Calculated properties

* dissociation of adsorbed WOF<sub>4</sub> into adsorbed WF<sub>4</sub> and O on W-covered, Si-terminated tetragonal WSi<sub>2</sub>(112) (18.5 W nm⁻²), cell cross-section 1.24 nm^2: rev-vdW-DF2 (remark: this method missed its lab check on clean surfaces' barriers; the barrier may be too high, as the path starts above the reactants' lowest state; the surface itself rearranges; the layer is metastable; further bonds break past the saddle) energy of the transition state relative to the gas-phase reactant -4.54 eV
* hydroxylated low-cristobalite SiO<sub>2</sub>(101) with 4.9 non-geminal silanols per nm², etch step (*NH)3SiF + HF(g) + HF(g) → (*NH)2SiF2 + *NH2 + HF(g) (HF breaking the Si-N back bond, with a second HF as the proton's relay; NH in place of three of the site's O neighbours), 1.63 nm^2 surface supercell: r2SCAN+rVV10 (remark: this method missed its lab check on barriers; a higher saddle may lie on the way; the saddle covers only a later part of the step) activation barrier (from the adsorbed state) 0.44 eV, transition-state energy (relative to the separated reactants) -0.77 eV
* hafnium diboride (HfB<sub>2</sub>) [#191], N diffusing interstitially, in the (001) plane, along the fastest axis: r2SCAN+rVV10 + harmonic transition-state theory on rescaled r2SCAN geometries and vibrations (remark: not checked against measurements; a lower path may have been missed) log10 of the diffusivity in m²/s (100 °C) -23.5, log10 of the diffusivity in m²/s (400 °C) -16.2, log10 of the diffusivity in m²/s (800 °C) -12.8, activation energy of diffusion (Arrhenius slope at 400 °C) 1.21 eV, log10 of the diffusion prefactor D0 in m²/s (400 °C) -7.2
* polar orthorhombic (Pca21) ZrO<sub>2</sub> with Ce on 12.5% of the cation sites, biaxially strained (+2%) (111) film, single Zr<sub>28</sub>Ce<sub>4</sub>O<sub>64</sub> SQS, coherent polarization reversal through the tetragonal structure: r2SCAN (remark: not checked against measurements) energy of the reversed state relative to the start, with the dopants left in place -2.0 meV per formula unit, spontaneous polarization (half the charge switched along c) 39.2 μC/cm²
* Ga-Zn-O in the amorphous phase (Ga:Zn at. ratio 1:1), O atom (bonded to 1 Ga and 3 Zn; 2.57 Å from the defect) at an O vacancy (charge 0; the missing O was bonded to 2 Ga and 2 Zn; nearest metals Ga at 1.2 Å, Ga at 1.6 Å, Zn at 2.4 Å, Zn at 2.4 Å and Zn at 3.4 Å): r2SCAN (remark: not checked against measurements; a learned potential made the glass; with the core hole its sign may differ) initial-state O 1s binding-energy shift (relative to its element's mean in the defect-free film) 0.21 eV, initial-state O 1s binding-energy shift (relative to the same atom without the defect) 0.08 eV
* chlorine transfer to the surface (Si<sub>2</sub>Cl<sub>6</sub>* → SiCl<sub>2</sub>SiCl<sub>3</sub>* + Cl*) on Si-terminated CoSi<sub>2</sub>(111) with an initial Si adatom density of 16.1 nm⁻², cell cross-section 1.12 nm^2: rev-vdW-DF2 (remark: this method missed its lab check on clean surfaces' barriers) activation barrier from the adsorbed reactant 0.73 eV, energy of the transition state relative to the gas-phase reactant 0.26 eV, energy of the transition state less that on the clean surface, both relative to the gas -0.10 eV
* 4H-silicon carbide, Cd<sub>Si</sub>, 4H polytype, charge +1, spin 3/2, on the hexagonal site of Si, about C3v symmetry, nucleus: Si with 4 C at 1.86 to 1.89 Å, 1.86 Å from the atom with the most spin, mean of 6 alike: PBEsol on HSE06 geometries net spin on the atom (in its Voronoi cell) 0.014 electrons
* cubic gallium arsenide, Si<sub>As</sub>–Li<sub>i</sub> center, charge 0, C3v symmetry, atom: the defect's Li, with 1 Si, 3 As and 6 Ga as neighbours: r2SCAN single-atom (Einstein) wavenumber (stiffest axis, with all other atoms held) 377 cm-1, single-atom (Einstein) wavenumber (middle axis, with all other atoms held) 360 cm-1, single-atom (Einstein) wavenumber (softest axis, with all other atoms held) 358 cm-1
* wurtzite zinc oxide, Ag<sub>Zn</sub>–Li<sub>Zn</sub> center, charge 0, spin 1, about Cs symmetry, nucleus: O with 3 Zn at 2.01 to 2.02 Å and 1 Ag at 2.10 Å, 2.1 Å from the atom with the most spin: HSE06 principal ¹⁷O hyperfine value (smallest in size) 4.52 MHz, principal ¹⁷O hyperfine value (middle in size) 8.41 MHz, principal ¹⁷O hyperfine value (largest in size) -86.9 MHz, core-polarization part of the isotropic ¹⁷O hyperfine coupling 28.5 MHz
* adsorbed Au atom on free-standing monolayer 2H-WSe<sub>2</sub> under 2% biaxial compressive strain: r2SCAN+rVV10 (remark: not checked against measurements) formation energy when neutral (from fcc Au) 2.87 eV
* amorphous In2O3, reaction In-O + H2 → In-H + H-O of one molecule with one In-O bond, at one 2.05 Å bond picked for a low product, with the attacked In bonded to 5 O, and the leaving O to 3 In at angles of 100° and 141° to the bond: r2SCAN+rVV10 (remark: barely checked against measurements; a learned potential made the glass; probably about 0.2 eV too low, to judge by coupled cluster on molecules; the search is unsure in glasses with a metal; reducing the cations instead may be far more favourable; the attacked bond doesn't fully break) transition-state energy (relative to the free gas and the empty glass) 0.96 eV, activation barrier (from the molecule's lowest state beside the bond) 0.22 eV
* thermal ALD of Rh on Rh(111) from [RhCl(PF3)2]2, then NH3, doses: 10 Pa for 2 s then 100 Pa for 10 s, with 5 s purges: a mean-field microkinetic model on r2SCAN+rVV10//rev-vdW-DF2 (worse than guessing on published processes) (remark: this model missed its lab check; depends on steps whose barriers are unknown; the slab's lower magnetic state isn't used; self-limited growth, with solid Rh2P favoured; not yet steady) net Rh growth per cycle (400 °C) 2.0 atoms/nm²
* otherwise clean germanium(001)-2×1, strained by +1.5% in-plane, reaction SiH3* → SiH2* + H* (decomposition of an adsorbed fragment; the group's H moves to a surface Ge atom that is three or more bonds from its site, and its Si atom bonds to a surface Ge atom that is two bonds from its site) at the two atoms of one dimer (Ge-SiH3 and Ge-H), periodic surface cell, 2.64 nm²: HSE06-D3(BJ)//r2SCAN+rVV10 (remark: not checked against measurements) reaction energy (to the product, at the best site found) -0.12 eV
* ligand redistribution SiH<sub>2</sub>I<sub>2</sub>(g) + SiCl(CH<sub>3</sub>)<sub>3</sub>(g) → SiHClI<sub>2</sub>(g) + SiH(CH<sub>3</sub>)<sub>3</sub>(g): transition-state theory with Eckart tunneling on r2SCAN-D4//ωB97X-D3(BJ) (remark: not checked against measurements) log10 of the rate constant in cm³ molecule⁻¹ s⁻¹ (100 °C, high-pressure limit) -38.8, log10 of the rate constant in cm³ molecule⁻¹ s⁻¹ (200 °C, high-pressure limit) -33.9, log10 of the rate constant in cm³ molecule⁻¹ s⁻¹ (300 °C, high-pressure limit) -30.6, log10 of the rate constant in cm³ molecule⁻¹ s⁻¹ (400 °C, high-pressure limit) -28.3
* rutile (titanium dioxide), Re<sub>Ti</sub>: DD-RSH-CAM zero phonon line (hole capture at charge +2) 2.15 eV, relaxation energy (hole capture at charge +2) 1.11 eV, mean phonon energy (hole capture at charge +2) 76 meV, lower bound on the Huang Rhys factor (hole capture at charge +2) 14.5, classical barrier to nonradiative capture (hole capture at charge +2) 0.24 eV, emission peak if radiative (hole capture at charge +2) 1.04 eV
* aqueous conversion of [Ge(C6H4O2)(H2O)] (trigonal pyramidal, singlet, ligand bound by 2 phenolic O) to [Ge(C6H4O2)] (bent, singlet, ligand bound by 2 phenolic O), balanced by liquid water; ligand, in any protonation state: catecholate: PBE0-D3(BJ)/SMD//B3LYP-D4 with no outer waters (remark: not checked against measurements) standard Gibbs energy change at 25 °C 8.0 kJ/mol
* cubic BN, Cu on B's site, charge -1, spin 1/2, about Cs symmetry, nucleus: N with 3 B at 1.49 to 1.51 Å and 1 Cu at 1.81 Å, 1.81 Å from the atom with the most spin: r2SCAN on HSE06 geometries (remark: in a test radical the isotropic part was over 25% off the all-electron value) isotropic ¹⁴N hyperfine coupling a 8.95 MHz, axial ¹⁴N hyperfine coupling b (A∥ = a + 2b) 6.50 MHz
* GaHF<sub>2</sub> + H<sub>2</sub> → GaH<sub>2</sub>F + HF (gas-phase protonolysis): r2SCAN-D4//ωB97X-D3(BJ) (remark: the same calculation in ωB97M-V missed its lab check on activation energies) activation enthalpy at 298 K (from separated reactants, singlet path) 90.2 kJ/mol
* O vacancy near the SiO<sub>2</sub>/Si<sub>0.5</sub>Ge<sub>0.5</sub>(001) interface, with Si<sub>0.5</sub>Ge<sub>0.5</sub> strained to Si, 0.9 Å into the Si0.5Ge0.5 from interface 1, total charge 0, reaction: Si-Si + H2O → Si-OH + H-Si: r2SCAN+rVV10 (remark: one path at one site in one model; the bonds that change differ from those named; not checked against measurements) reverse barrier 1.49 eV
* Ga-Zn-O in the amorphous phase (Ga:Zn at. ratio 5:1), O atom (bonded to 2 Ga and 2 Zn at 1.88 to 2.13 Å), no defects, quench #4: HSE06 on r2SCAN geometries (remark: such values missed their lab check; a learned potential made the glass; the sign means little, as η is near 1) quadrupole coupling C_Q of ¹⁷O 2.13 MHz
* Ge-for-Nb substitution in amorphous NbN, site-averaged: RPBE on r2SCAN geometries (remark: not checked against measurements; a learned potential made the glass) substitution energy (against bulk Ge and bulk Nb) 2.72 eV
* interstitial Ti in a-SiOₓ with stoichiometry parameter x = 1.5, charge q = 0, average of all cells: HSE06 on r2SCAN geometries (remark: not checked against measurements; the glass is a bond-switching model; charge or spin leaves the guest in some cells; a lower path may be missing) barrier to migrate 10 Å from its lowest site 2.36 eV
* bare InP(111)A(2×2) slab, reaction InCl(g) → InCl* (adsorption of a growth species), periodic surface cell, 1.80 nm²: r2SCAN+rVV10 (remark: not checked against measurements) adsorption energy (negative if bound) -1.13 eV
* surface reaction Ir(cyclo[CCH<sub>2</sub>CH<sub>2</sub>CHCHCH<sub>2</sub>CH<sub>2</sub>CH])_ads → Ir_ads + cyclo[CCH<sub>2</sub>CH<sub>2</sub>CHCHCH<sub>2</sub>CH<sub>2</sub>CH]_ads on Ir(100): rev-vdW-DF2 (remark: a much lower path may exist; an earlier saddle may be higher; further bonds break past the saddle) Ir-C distance in the transition state (breaking bond) 2.31 Å, magnitude of the transition state's imaginary frequency (rigid slab) 714 cm-1, net Bader charge on the adsorbate in the transition state -0.45 e, zero-point correction to the forward barrier -0.17 eV